compound  system  functional  remark  C 1s core-level shift with respect to C bound to 3 H and Al in gaseous dimethylaluminum isopropoxide [eV]
α-cristobalite SiO2(101) with 4.9 single silanols per nm²  C atom (in C4H9AlO; bonded to 3 H and Al) of the adsorbed product of the step O-AlMe(OiPr)* + H → O-AlMe(OCMe2)* + H2 (earlier: AlMe2(OiPr) monomer binds at O-H and loses Me as CH4), coverage 0.61 per nm²  HSE06 ΔSCF on r²SCAN+rVV10 geometries  not checked against measurements; the product may have lower forms  -0.53